When monolayer CuYP2Se6 in the CuInP2S6 structure (uniform polarization reversal at fixed lattice, starting with the dipole pointing up, s is the path length over all atoms) is calculated with r2SCAN+rVV10 (remark: not checked against measurements), the mobile-cation height above the midplane at s = 0.23 Å is 0.98 Å, the mobile-cation height above the midplane at s = 0.48 Å is 0.79 Å, the mobile-cation height above the midplane at s = 0.69 Å is 0.66 Å, the mobile-cation height above the midplane at s = 1.04 Å is 0.43 Å, the mobile-cation height above the midplane at s = 1.5 Å is 0.17 Å and the mobile-cation height above the midplane at s = 1.8 Å is 0.00 Å.